{"compound": "ordered InGa0.5Al0.5O3", "space_group": "P-6m2", "system": "8 GPa", "method": "r²SCAN", "V/N [Å³ per atom]": 10.8}
{"compound": "GeTiZn2", "space_group": "P4/mmm", "method": "PBE", "V/N [Å³ per atom]": 15.2}
{"compound": "HfLi2O6W", "space_group": "C2", "system": "+1.6% uniaxial deformation along [001]", "method": "PBE", "V/N [Å³ per atom]": 12.8}
{"compound": "CaFeNbO5", "space_group": "Cc", "method": "PBE+U", "V/N [Å³ per atom]": 13.8}
{"compound": "Ge3Si", "space_group": "P21/m", "method": "r²SCAN", "V/N [Å³ per atom]": 22.1}
{"compound": "AlPN2", "space_group": "C2/m", "method": "LDA", "V/N [Å³ per atom]": 12.0}
{"compound": "ZrSi3O8", "space_group": "P-4m2", "system": "at 6 GPa", "method": "SevenNet-0+D3(BJ) (machine-learned potential)", "V/N [Å³ per atom]": 19.3}
{"compound": "ordered CuS0.5Se0.5", "space_group": "P3m1", "system": "-3% (100) biaxial strain", "method": "SevenNet-l3i5 (machine-learned potential)", "V/N [Å³ per atom]": 17.9}
{"compound": "ordered W0.5Mo0.5S0.5Se1.5", "space_group": "P3m1", "method": "GFN1-xTB (tight binding)", "V/N [Å³ per atom]": 18.8}
{"compound": "AsB2GaN2", "space_group": "P3m1", "method": "SevenNet-l3i5 (machine-learned potential)", "V/N [Å³ per atom]": 10.3}
{"compound": "MgO6Zn5", "space_group": "P3m1", "method": "r²SCAN", "V/N [Å³ per atom]": 11.9}
{"compound": "InLiO", "space_group": "P4/mmm", "method": "SevenNet-l3i5 (machine-learned potential)", "V/N [Å³ per atom]": 13.5}